Computed values

Within r²SCAN+rVV10, BeTiSe3 (space group Cmcm) is found to have a magnetization M of 0.00 μ_B/atom.
Within r²SCAN+rVV10, orthorhombic InSn2Sb (space group #51) is found to have a magnetization M of 0.00 μ_B/atom.